{"compound": "Cs2ZrBr3I3", "space_group": "R3m", "method": "PBEsol", "formation energy per atom [eV/atom]": -1.7}
{"compound": "hexagonal ordered W0.5Mo0.5N", "space_group": "P6_3/mmc", "method": "LDA", "formation energy per atom [eV/atom]": -0.7}
{"compound": "Ti2PtNiSi4", "space_group": "Pm", "method": "WC", "remark": "doubtful: it includes the strain energy of another functional's geometry", "formation energy per atom [eV/atom]": -0.6}
{"compound": "rhombohedral TaW3", "space_group": "R-3m", "method": "PBEsol", "formation energy per atom [eV/atom]": 0.4}
{"compound": "tetragonal TiWIrCu", "space_group": "P4mm", "method": "LAK", "remark": "doubtful: it includes the strain energy of another functional's geometry", "formation energy per atom [eV/atom]": -0.1}
{"compound": "rhombohedral Mg2TiSiO6", "space_group": "R3", "method": "PBEsol", "formation energy per atom [eV/atom]": -2.9}
{"compound": "CuInI4", "space_group": "R-3m", "method": "PBE+D3(BJ)", "formation energy per atom [eV/atom]": -0.5}
{"compound": "monoclinic Ga4AlBSb6", "space_group": "Cm", "method": "MACE-MPA-0 (machine-learned potential)", "formation energy per atom [eV/atom]": 0.0}
{"compound": "tetragonal digallium pentatelluride", "space_group": "I4/m", "method": "PET-MAD-S 1.6 (machine-learned potential)", "formation energy per atom [eV/atom]": -0.3}
{"compound": "orthorhombic Sr2TiSnO6", "space_group": "Pmm2", "method": "optB86b-vdW", "formation energy per atom [eV/atom]": -2.9}
{"compound": "trigonal TiTaNb2N4", "space_group": "P3m1", "method": "PBEsol", "formation energy per atom [eV/atom]": -1.4}
{"compound": "hexagonal ZrCo6Ge3Si3", "space_group": "P-6m2", "method": "PBEsol", "formation energy per atom [eV/atom]": -0.5}
{"compound": "trigonal GaNbTe2", "space_group": "P-3m1", "method": "PET-OMAD-S (machine-learned potential)", "formation energy per atom [eV/atom]": -0.2}
{"compound": "Ti3SiS8", "space_group": "C2/m", "method": "PBEsol", "formation energy per atom [eV/atom]": -1.0}
{"compound": "orthorhombic AgBiSeCl2", "space_group": "Cmcm", "method": "r2SCAN+rVV10", "remark": "doubtful: it includes the strain energy of another functional's geometry", "formation energy per atom [eV/atom]": -0.8}
{"compound": "ZrTi2MoSi8", "space_group": "C222", "method": "PW91", "remark": "doubtful: it includes the strain energy of another functional's geometry", "formation energy per atom [eV/atom]": -0.5}